non-crystalline Ge29Sb11Se60 by r2SCAN with HSE06's shift (remark: a learned potential made the glass; this method failed a lab check: Tauc gap, between like materials) → theoretical Tauc optical gap 1.41 eV
non-crystalline 63SiO2·37BaO by r2SCAN meta-GGA (remark: a learned potential made the glass) → low-frequency dielectric constant 9.00
amorphous Ge40Se42S18 by HSE06 hybrid DFT (remark: a learned potential made the glass) → theoretical band gap Eg excluding band-tail states 2.25 eV
amorphous Zr54Hf46 oxide by r2SCAN with HSE06's shift (remark: a learned potential made the glass) → theoretical Tauc optical gap 5.19 eV, n at 633 nm 2.118
non-crystalline 71SnO2·16WO3·13MgO by r2SCAN meta-GGA (remark: a learned potential made the glass) → low-frequency dielectric constant 13.6
amorphous Ge35Se38Te27 by r2SCAN with HSE06's shift (remark: a learned potential made the glass; this method failed a lab check: Tauc gap, between like materials) → theoretical Tauc optical gap 0.894 eV
non-crystalline Ga15Ge9As20Te56 by r2SCAN meta-GGA (remark: a learned potential made the glass) → low-frequency dielectric constant 20.2
non-crystalline W80N20 by r2SCAN meta-GGA (remark: a learned potential made the glass) → volumetric mass density 17.15 g/cm³, average number of nearest neighbors per atom 11.0, avg. bond length 2.756 angstrom, formation energy 0.210 eV per atom
non-crystalline As27Se42S31 by r2SCAN meta-GGA (remark: a learned potential made the glass) → low-frequency dielectric constant 8.92
amorphous Si60B26Sr14 oxide by r2SCAN meta-GGA (remark: a learned potential made the glass) → low-frequency dielectric constant 4.99
non-crystalline Sb5Te35Se60 by r2SCAN+rVV10 (remark: a learned potential made the glass) → volumetric mass density 4.994 g/cm³, Young's modulus E 16.3 GPa, average number of nearest neighbors per atom 2.16, avg. bond length 2.572 angstrom, formation energy 0.0681 eV per atom
amorphous Sn76In11Ga8Zn5 oxide by r2SCAN+rVV10 (remark: a learned potential made the glass) → volumetric mass density 6.488 g/cm³, Young's modulus E 129 GPa, average cation coordination 5.70, avg. bond length 2.063 angstrom, formation energy -1.76 eV per atom
non-crystalline 74.3SnO2·15In2O3·4.8Ga2O3·6ZnO by r2SCAN with HSE06's shift (remark: a learned potential made the glass) → n at 633 nm 2.090
non-crystalline 93HfO2·7BaO by r2SCAN+rVV10 (remark: a learned potential made the glass) → volumetric mass density 9.220 g/cm³, Young's modulus E 147 GPa, average cation coordination 6.67, avg. bond length 2.188 angstrom, formation energy -3.72 eV per atom
non-crystalline 79.5SiO2·10.2Al2O3·10.2Y2O3 by r2SCAN meta-GGA (remark: a learned potential made the glass) → low-frequency dielectric constant 6.31
non-crystalline Si20As37Se43 by HSE06 hybrid DFT (remark: a learned potential made the glass) → theoretical band gap Eg excluding band-tail states 2.38 eV
non-crystalline 40SnO2·37ZnO·23MgO by r2SCAN meta-GGA (remark: a learned potential made the glass) → low-frequency dielectric constant 15.2
non-crystalline Si47Se53 by r2SCAN with HSE06's shift (remark: a learned potential made the glass; this method failed a lab check: Tauc gap, between like materials) → theoretical Tauc optical gap 1.96 eV
non-crystalline 68.4HfO2·31.6Al2O3 by r2SCAN+rVV10 (remark: a learned potential made the glass) → volumetric mass density 7.002 g/cm³, Young's modulus E 158 GPa, average cation coordination 5.61, avg. bond length 1.989 angstrom, formation energy -3.51 eV per atom
amorphous Zr59Ta31Sc10 oxide by r2SCAN with HSE06's shift (remark: a learned potential made the glass) → theoretical Tauc optical gap 4.84 eV, n at 633 nm 2.143
amorphous Hf56Al20Zr17Nb7 oxide by r2SCAN meta-GGA (remark: a learned potential made the glass) → low-frequency dielectric constant 17.5
amorphous Ta55Al45 oxide by r2SCAN with HSE06's shift (remark: a learned potential made the glass) → theoretical Tauc optical gap 4.96 eV, n at 633 nm 1.917
a-Co85Nb15 by r2SCAN meta-GGA (remark: a learned potential made the glass) → volumetric mass density 8.918 g/cm³, average number of nearest neighbors per atom 12.6, avg. bond length 2.575 angstrom, formation energy 0.0811 eV per atom
non-crystalline Hf0.62La0.22Zr0.16O1.594N0.197 by r2SCAN meta-GGA (remark: a learned potential made the glass) → low-frequency dielectric constant 23.3